At the LAK on r2SCAN geometries level, an O atom (bonded to 3 Zn; 3.39 Å from the defect) at an O vacancy holding two H (charge 0; as two H on metals; the missing O was bonded to 4 Zn; nearest metals Zn at 1.7 Å, Zn at 1.8 Å, Zn at 2.8 Å, Zn at 2.9 Å and Zn at 3.7 Å) in amorphous gallium-zinc oxide (1:5 Ga:Zn) (remark: such values missed their lab check; a learned potential made the glass) shows a quadrupole coupling C_Q of ¹⁷O of 2.33 MHz.
At the r2SCAN level, an O atom (bonded to 1 Ga and 3 Zn at 1.83 to 2.19 Å) in amorphous In-Ga-Zn oxide (In:Ga:Zn = 2:1:3) (defect-free, quenched sample 1) (remark: such values missed their lab check; a learned potential made the glass) shows a quadrupole coupling C_Q of ¹⁷O of -4.49 MHz and a field-gradient asymmetry η of 0.52.
At the LAK on r2SCAN geometries level, an O atom (bonded to 4 In; 3.47 Å from the defect) at an O vacancy holding two H (charge +2; as one H on metal and a hydroxyl; the missing O was bonded to 1 In, 1 Ga and 2 Zn; nearest metals Zn at 1.7 Å, Ga at 2.0 Å, Zn at 2.1 Å, In at 3.0 Å and Ga at 3.4 Å) in amorphous multicomponent oxide with In, Ga and Zn cations in a mole ratio of 3:1:2 (remark: such values missed their lab check; a learned potential made the glass; includes a lasting rearrangement of the glass) shows a quadrupole coupling C_Q of ¹⁷O of 2.23 MHz.
At the LAK on r2SCAN geometries level, an O atom (bonded to 2 In and 1 Ga; 3.17 Å from the defect) at an O vacancy (charge +2; the missing O was bonded to 2 In and 2 Zn; nearest metals Zn at 1.8 Å, Zn at 2.1 Å, In at 2.3 Å, In at 2.7 Å and Ga at 3.3 Å) in amorphous multicomponent oxide with In, Ga and Zn cations in a mole ratio of 2:1:1 (remark: such values missed their lab check; a learned potential made the glass; includes a lasting rearrangement of the glass) shows a quadrupole coupling C_Q of ¹⁷O of 3.97 MHz.
According to LAK on r2SCAN geometries, an O atom (bonded to 4 In at 2.10 to 2.28 Å) in amorphous In-Ga-Zn oxide (In:Ga:Zn = 3:1:1) (defect-free, quenched sample 2) (remark: such values missed their lab check; a learned potential made the glass) has a quadrupole coupling C_Q of ¹⁷O of 2.59 MHz.
At the LAK on r2SCAN geometries level, an O atom (bonded to 2 Ga and 1 Zn; 3.01 Å from the defect) at an O vacancy (charge 0; the missing O was bonded to 1 Ga and 3 Zn; nearest metals Zn at 1.4 Å, Ga at 1.6 Å, Zn at 2.0 Å, Zn at 2.0 Å and Ga at 3.1 Å) in amorphous multicomponent oxide with In, Ga and Zn cations in a mole ratio of 1:3:2 (remark: such values missed their lab check; a learned potential made the glass) shows a quadrupole coupling C_Q of ¹⁷O of 5.10 MHz.
At the r2SCAN level, an O atom (bonded to 1 In and 3 Zn; 3.20 Å from the defect) at an O vacancy (charge +2; the missing O was bonded to 1 In, 1 Ga and 1 Zn; nearest metals Zn at 2.4 Å, Ga at 2.7 Å, In at 2.8 Å, Zn at 3.2 Å and Zn at 3.3 Å) in amorphous multicomponent oxide with In, Ga and Zn cations in a mole ratio of 5:1:6 (remark: such values missed their lab check; a learned potential made the glass; the sign means little, as η is near 1) shows a quadrupole coupling C_Q of ¹⁷O of 1.93 MHz and a field-gradient asymmetry η of 0.95.
At the r2SCAN level, an O atom (bonded to 2 In, 1 Ga and 1 Zn at 1.85 to 2.31 Å) in low-density a-InGaZnO4 (ρ = 4.75 g/cm³) (defect-free, melt-quenched sample 4) (remark: such values missed their lab check; a learned potential made the glass) shows a quadrupole coupling C_Q of ¹⁷O of 2.47 MHz and a field-gradient asymmetry η of 0.85.
According to LAK on r2SCAN geometries, an O atom (bonded to 1 Ga and 3 Zn; 3.46 Å from the defect) at an O vacancy holding one H (charge -1; as H on metal; the missing O was bonded to 4 Zn; nearest metals Zn at 1.5 Å, Zn at 1.7 Å, In at 2.1 Å, Zn at 2.7 Å and Zn at 3.3 Å) in amorphous multicomponent oxide with In, Ga and Zn cations in a mole ratio of 1:1:4 (remark: such values missed their lab check; a learned potential made the glass; it may ionize in a larger cell; metals trap two of the electrons, and in HSE06 such forms are almost never as stable as charge +1) has a quadrupole coupling C_Q of ¹⁷O of 2.19 MHz.
At the HSE06 on r2SCAN geometries level, an O atom (bonded to 2 In and 1 Zn at 1.94 to 2.19 Å) in amorphous indium-zinc oxide (1:3 In:Zn) (defect-free, melt-quenched sample 2) (remark: such values missed their lab check; a learned potential made the glass) shows a quadrupole coupling C_Q of ¹⁷O of 3.04 MHz.
According to HSE06 on r2SCAN geometries, an O atom (bonded to 1 In and 3 Zn at 1.99 to 2.16 Å) in amorphous indium-zinc oxide (1:5 In:Zn) (defect-free, melt-quenched sample 1) (remark: such values missed their lab check; a learned potential made the glass) has a quadrupole coupling C_Q of ¹⁷O of 4.13 MHz.
At the HSE06 on r2SCAN geometries level, an O atom (bonded to 1 Ga and 3 Zn at 1.87 to 2.03 Å) in amorphous In-Ga-Zn oxide (In:Ga:Zn = 1:3:6) (defect-free, quenched sample 4) (remark: such values missed their lab check; a learned potential made the glass) shows a quadrupole coupling C_Q of ¹⁷O of -1.38 MHz.